crystal & functional & dopant segregation energy referenced to the bulk [eV] & electron barrier height shift [eV] \\
\hline
arsenic dopant replacing germanium at site 2 of atomic plane 1 (coordinated by 2 Ge and 2 Si) at the interface between Si$_{0.5}$Ge$_{0.5}$ and amorphous Ti$_{0.50}$(Si,Ge)0.50, sample 7 & HSE06+SOC & -0.697 & -0.478 \\